Calculated properties

PtFe15 (No. 221), under uniaxial strain of -0.5% in the [001] direction by MEAM (force field) -> total energy per atom referenced to zero strain 0.152 meV/atom, uniaxial stress (+ tensile, − compressive) -0.823 GPa
V2Al (Fmmm) by AM05 -> DOS near EF (about ±0.2 eV) 0.877 states/eV per atom, mean Fermi velocity ⟨vF⟩ 2.943 10⁵ m/s, relative energy vs. the I4/mmm polymorph 35.15 meV/atom